We ran DFT-r2SCAN on a (010) slab of double perovskite NbAlCa2O6 (5.4 Å thin film) and found that its VBM depth below vacuum is 5.2 eV.

We ran GAM on a (11-20) slab of rhombohedral MoZnF6 [R-3] (13.0 Å thin film) and found that its largest local spin magnetic moment μ_spin is 1.863 μB.